BeAs2 (C2/c), at 12 GPa by revPBE0 -> calculated direct gap E$_g$,dir 1.761 eV
ordered PbS$_{0.2}$Te$_{0.8}$ (No. 44) by HSE -> calculated direct gap E$_g$,dir 1.099 eV
Cd$_2$Mg$_5$S$_7$ (No. 160) by r²SCAN -> calculated direct gap E$_g$,dir 2.634 eV
AgAuSnO2 (C2/c) by GGA-PBEsol -> calculated direct gap E$_g$,dir 0.580 eV
NaNCO (No. 160) by GW (G0W0 from PBE) -> calculated direct gap E$_g$,dir 7.843 eV
PbFI, two-dimensional crystal by HSE -> calculated direct gap E$_g$,dir 3.646 eV
Cs$_2$AuAs (No. 63) by HSE -> calculated direct gap E$_g$,dir 1.589 eV, hole conductivity effective mass (directional harmonic mean) 1.000 m0
ordered Cd$_{0.25}$Zn$_{0.75}$Se$_{0.5}$Te$_{0.5}$ (No. 160) by DFT-LDA -> calculated direct gap E$_g$,dir 0.474 eV
ordered SrTa$_{0.5}$Nb$_{0.5}$NO$_2$ (No. 103), external pressure of 2.5 GPa by r²SCAN -> calculated direct gap E$_g$,dir 1.725 eV
Sr$_2$TiSnO$_6$ (No. 25) by GGA-PBEsol -> calculated direct gap E$_g$,dir 2.877 eV
Cs2UO4 (I4/mmm) by r2SCANh -> calculated direct gap E$_g$,dir 3.166 eV
TiPtSe$_4$ (No. 10) by r2SCAN+D3(BJ) (remark: doubtful: the gap is so narrow that the bands may be crossed or inverted) -> calculated direct gap E$_g$,dir 0.289 eV